First-principles data

crystal	symmetry	case	theory	remark	result
ZnAlAsS	R3m, #160	-	HSE06	-	calculated E_g 2.3 eV
Zn6S2Te3Se	P1, #1	-	PBEsol	-	reciprocal of the direction-averaged inverse hole effective mass 0.255 mₑ; polycrystalline shear modulus in the Voigt-Reuss-Hill approximation 27.85 GPa; VRH Young's modulus 72.39 GPa; ν (Hill average) 0.300; isotropic aggregate V_P 4.269 km/s
Ba2TlSbO6	I4/m, #87	under an applied pressure of 12 GPa	r²SCAN	without LO-TO splitting	highest phonon wavenumber at q = 0 (without LO–TO splitting) 793 cm^-1
ordered Mg2Ge0.5Sn0.5	R-3m, #166	-	PBEsol	without LO-TO splitting	highest phonon wavenumber at q = 0 (without LO–TO splitting) 252 cm^-1
RaSr2Se3	P-3m1	-	r²SCAN	-	effective mass of electrons 0.42 mₑ
NaGaO2	R-3m, #166	under biaxial strain of +1% in the (0001) plane	r²SCAN	-	(0001) out-of-plane strain -0.464 %
B3As2Sb	P-4m2, #115	-	PBE0+SOC	-	calculated E_g 1.8 eV
AgInGa4Te3SSe4	Cm, #8	-	r2SCAN+D4	-	effective mass of electrons 0.14 mₑ